When tetragonal ordered ZnS<sub>0.5</sub>Te<sub>0.5</sub> (P-4m2) (+1.6% axial strain in the [001] direction) is calculated with DFT (r2SCAN), the energy relative to the unstrained cell is 0.916 meV/atom and the uniaxial stress, positive in tension is 0.850 GPa. We ran rev-vdW-DF2 on kesterite-type Cu<sub>2</sub>GeS<sub>4</sub>Zn (-1.5% equibiaxial strain in (110)) and found that its energy relative to the unstrained cell is 3.816 meV/atom and its mean in-plane stress, positive in tension is -2.070 GPa. We ran BEEF-vdW on PbCdSn2Se4 (P2/m) (+0.8% biaxial strain in the (001) plane) and found that its energy relative to the unstrained cell is 0.695 meV/atom and its mean in-plane stress, positive in tension is 0.532 GPa. When tetragonal Ga<sub>2</sub>NP (P4/mmm) (+2.4% equibiaxial strain in (001)) is calculated with hybrid DFT (HSE06) (remark: doubtful), the energy relative to the unstrained cell is 12.56 meV/atom.